* ordered TiSe0.5S0.5 (space group No. 44), +0.75% biaxial strain parallel to (100): DFT-PBE volume 16.2 Å³/atom
* MgLiSn (space group No. 216): DFT-PBEsol elastic constant C44 15.45 GPa, Poisson's ratio (Hill average) 0.330, longitudinal speed of sound in a polycrystal 3.787 km/s, transverse speed of sound in a polycrystal 1.906 km/s, elastic Debye temperature 229.2 K